Relaxed structures from a DFT study of the aqueous cleavage of the B-O bond of BF2-OSi(OH)3 (a cluster model of borosilicate glass) by OH⁻ with N(CH3)4⁺; 3 further explicit waters, its parts already together

They can include metastable forms and fragments. Learned potentials proposed many of the starting structures.

The reactants' complex (1 B, 4 C, 2 F, 22 H, 1 N, 8 O and 1 Si atoms, singlet), relaxed in B3LYP-D4 in a continuum of water:
39
pbc="F F F"
O 1.696 -0.348 -1.688
Si 0.949 1.115 -1.63
O -0.394 0.956 -2.555
O 0.738 1.722 -0.186
O 1.917 2.153 -2.568
B 3.161 2.594 -2.442
F 3.996 2.198 -1.464
F 3.674 3.484 -3.307
O -1.444 2.899 0.598
C 0.138 -2.241 1.04
N -1.31 -1.882 0.889
C -1.525 -0.477 1.368
C -2.146 -2.823 1.701
C -1.701 -1.983 -0.554
O -2.763 1.653 -1.417
O 2.077 0.85 1.872
O 3.481 -0.86 0.304
H 2.387 -0.539 -1.004
H -1.268 1.208 -2.161
H 4.363 -0.502 0.126
H -1.332 3.854 0.48
H 0.731 -1.559 0.423
H 0.414 -2.139 2.096
H 0.277 -3.276 0.706
H -0.882 0.192 0.787
H -1.26 -0.43 2.431
H -2.58 -0.218 1.224
H -1.984 -3.842 1.33
H -3.199 -2.538 1.589
H -1.839 -2.744 2.75
H -2.764 -1.731 -0.645
H -1.093 -1.279 -1.131
H -1.52 -3.01 -0.892
H -2.393 2.186 -0.664
H -3.249 2.289 -1.964
H 2.59 1.598 2.212
H 1.554 1.22 1.088
H -0.57 2.485 0.298
H 3.073 -0.236 0.961

The products' complex (1 B, 4 C, 2 F, 22 H, 1 N, 8 O and 1 Si atoms, singlet), relaxed in B3LYP-D4 in a continuum of water:
39
pbc="F F F"
O -0.602 1.088 -2.029
Si 0.7 1.981 -1.597
O 1.51 2.35 -2.973
O 0.208 3.339 -0.817
O 1.783 1.17 -0.689
B 0.153 1.894 2.463
F -1.171 1.321 2.233
F 0.263 1.997 3.885
O -2.575 3.855 -0.977
C 1.729 -2.384 0.696
N 0.488 -2.629 -0.108
C -0.602 -1.715 0.366
C 0.771 -2.361 -1.556
C 0.055 -4.054 0.061
O -2.551 1.139 -0.126
O 0.267 3.192 1.832
O 1.175 1.038 1.905
H -1.345 1.041 -1.376
H 0.999 2.574 -3.764
H 0.238 3.323 0.184
H -2.802 2.949 -0.689
H 2.511 -3.068 0.346
H 2.038 -1.343 0.548
H 1.502 -2.569 1.752
H -1.5 -1.904 -0.233
H -0.269 -0.682 0.237
H -0.795 -1.924 1.424
H 1.085 -1.317 -1.659
H -0.146 -2.541 -2.129
H 1.568 -3.037 -1.885
H -0.147 -4.232 1.124
H 0.862 -4.707 -0.29
H -0.853 -4.214 -0.532
H -1.596 3.822 -1.002
H -3.184 0.407 -0.071
H -0.34 3.836 2.224
H 1.582 1.086 0.284
H 1.079 0.122 2.2
H -2.086 1.156 0.737

An intermediate (1 B, 4 C, 2 F, 22 H, 1 N, 8 O and 1 Si atoms, singlet), relaxed in B3LYP-D4 in a continuum of water:
39
pbc="F F F"
O -0.752 -2.9 1.933
Si -1.566 -1.491 1.679
O -1.055 -0.324 2.709
O -3.137 -1.728 2.059
O -1.37 -0.988 0.152
B -1.171 -1.571 -1.144
F -1.913 -2.825 -1.268
F -1.717 -0.705 -2.145
O 0.239 -1.815 -1.388
C 0.147 2.211 0.421
N 1.026 2.333 -0.788
C 1.665 3.688 -0.809
C 2.089 1.277 -0.741
C 0.198 2.15 -2.025
O 1.701 -2.364 0.783
O 1.679 -0.286 2.6
O -4.405 -2.844 -0.086
H 0.176 -2.898 1.603
H -0.071 -0.212 2.739
H -3.688 -2.151 1.355
H -4.704 -3.757 0.047
H 0.765 2.351 1.315
H -0.627 2.986 0.367
H -0.306 1.214 0.423
H 2.265 3.804 0.102
H 2.303 3.759 -1.698
H 0.874 4.446 -0.844
H 2.71 1.371 -1.64
H 1.603 0.296 -0.711
H 2.696 1.434 0.158
H -0.571 2.932 -2.045
H 0.855 2.239 -2.898
H -0.268 1.159 -1.992
H 1.267 -2.195 -0.098
H 2.425 -2.986 0.621
H 1.822 -0.977 1.912
H 2.017 0.534 2.21
H 0.395 -2.248 -2.239
H -3.594 -2.919 -0.63

An intermediate (1 B, 4 C, 2 F, 22 H, 1 N, 8 O and 1 Si atoms, singlet), relaxed in B3LYP-D4 in a continuum of water:
39
pbc="F F F"
O 4.047 -0.098 -2.371
Si 2.747 0.213 -1.436
O 3.409 0.82 -0.074
O 1.695 1.237 -2.11
O 1.973 -1.215 -1.055
B 1.137 -2.184 -2.139
F 1.683 -3.465 -1.853
F 1.723 -1.719 -3.364
O -0.199 -2.027 -1.998
C -0.253 1.293 0.711
N -1.513 1.364 1.518
C -1.717 2.766 2.007
C -2.676 0.96 0.66
C -1.411 0.435 2.691
O 1.321 -1.844 1.302
O -0.736 0.394 -2.598
O -1.053 -2.58 0.363
H 3.886 -0.59 -3.191
H 2.843 1.302 0.547
H -0.931 0.418 -3.546
H 1.759 -1.455 -0.065
H -0.134 0.27 0.343
H -0.337 1.991 -0.129
H 0.591 1.569 1.355
H -1.793 3.43 1.138
H -0.858 3.045 2.628
H -2.641 2.798 2.595
H -2.734 1.648 -0.191
H -3.589 1.018 1.264
H -2.51 -0.066 0.311
H -0.556 0.744 3.304
H -1.265 -0.584 2.316
H -2.341 0.502 3.268
H 1.834 -2.604 1.617
H 0.409 -2.199 1.085
H 0.751 0.944 -2.321
H -0.574 -0.605 -2.375
H -1.246 -3.528 0.396
H -0.74 -2.395 -0.601

An intermediate (1 B, 4 C, 2 F, 22 H, 1 N, 8 O and 1 Si atoms, singlet), relaxed in B3LYP-D4 in a continuum of water:
39
pbc="F F F"
O 2.193 0.287 -1.876
Si 1.688 1.6 -1.025
O 2.323 2.972 -1.686
O 1.927 1.559 0.521
O 0 1.638 -1.377
B -0.641 1.445 -2.746
F -0.298 2.551 -3.558
F -2.034 1.451 -2.531
O -0.143 0.209 -3.278
C 0.426 -2.405 0.134
N -0.804 -1.893 0.822
C -1.475 -3.017 1.551
C -1.744 -1.326 -0.198
C -0.421 -0.82 1.796
O 3.207 -0.429 1.736
O -1.557 2.302 0.453
O 0.323 2.569 2.308
H 1.529 -0.004 -2.541
H 2.254 3.086 -2.646
H -0.681 1.915 -0.605
H -0.223 0.169 -4.242
H 0.895 -1.574 -0.404
H 1.109 -2.803 0.893
H 0.129 -3.195 -0.567
H -0.772 -3.424 2.287
H -2.367 -2.623 2.052
H -1.755 -3.786 0.822
H -1.234 -0.512 -0.721
H -2.017 -2.121 -0.901
H -2.633 -0.948 0.32
H -1.333 -0.434 2.266
H 0.244 -1.257 2.55
H 0.097 -0.023 1.252
H 2.569 -1.153 1.817
H 2.707 0.296 1.263
H -0.953 2.446 1.239
H -2.119 1.546 0.687
H 0.582 3.486 2.487
H 1 2.218 1.645
